Simulation summary

1. atomic N adsorbed on Si(111), with one OH on each top Si atom, coverage 0.87 per nm²: r2SCAN+rVV10 (remark: a self-trapped state could be lower; the gap nearly closes, so it's sensitive to the cell and method; an idealized termination; a bond of the surface opens) vacuum-level change caused by the adsorbate -0.15 eV, size of the Hirshfeld-partitioned spin moment on the adsorbed species 0.02 μ_B
2. Si₂H₆ adsorbed on fluorinated rutile SnO₂(110) with 4.7 terminal and 4.7 bridging F per nm², coverage 0.78 per nm², intact: r2SCAN+rVV10 (remark: the gap nearly closes, so it's sensitive to the cell and method; at best metastable, as a reacted form is lower in r2SCAN+rVV10) vacuum-level change caused by the adsorbate -0.33 eV